compound, symmetry, system, functional, minimum Si–Si distance at maximum stress among atoms that are neighbors in the unstrained crystal [angstrom], length of the longest original Si–Si bond at the stress maximum [angstrom], minimum Si–B distance at maximum stress among atoms that are neighbors in the unstrained crystal [angstrom], longest Si-B distance at maximum stress among pairs that are neighbours in the undeformed lattice [angstrom]
Si, No. 227, "ordered alloy with B on 1 of 16 Si sites, charge-neutral Si₁₅B cell with F4̄3m symmetry, sheared on the (111) plane in the [112̄] direction, remaining stresses relaxed to zero", r2SCAN meta-GGA, 2.3, 2.55, 2.05, 2.15